Calculated properties

| Crystal | System | Theory | Remark | Interfacial N–Nb contact density (N in the film, Nb in the electrode) [per nm²] | min. contact length (film N to electrode Nb) [angstrom] | Mean contact distance between the film's nitrogen and the electrode's niobium atoms [angstrom] | Interfacial B–Nb contact density (B in the film, Nb in the electrode) [per nm²] | min. contact length (film B to electrode Nb) [angstrom] | Mean contact distance between the film's boron and the electrode's niobium atoms [angstrom] |
|---|---|---|---|---|---|---|---|---|---|
| wurtzite Al0.86B0.14N(0001) film sandwiched between N-terminated NbN(111) electrodes under short-circuit conditions | 8 cation planes thick, ordered alloy with zigzag chains of the rarer cation, rock-salt NbN strained to fit the film, single domain, at the interface that the polarization points away from | r²SCAN+rVV10 | not checked against measurements; an electrode reconstructed; an interface reacted | 10.8 | 1.91 | 2.23 | 1.8 | 2.60 | 2.60 |